formula	space group	system	theory	near-Fermi-level density of states (DOS, window half-width ≈ 0.4 eV) [states/eV per atom]
orthorhombic TaTi<sub>3</sub>Si<sub>4</sub>	Pmmm	neutral Va<sub>Ti</sub> defect (site 3 of 3), calculated in a cell of 32 atoms	DFT (PBE)	0.586